With r2SCAN meta-GGA, we obtain for RbPdH3 (P63/mmc, No. 194) a states at the Fermi level per eV per atom of its element (Pd 4d) of 0.14 and a states at the Fermi level per eV per atom of its element (H 1s) of 0.075.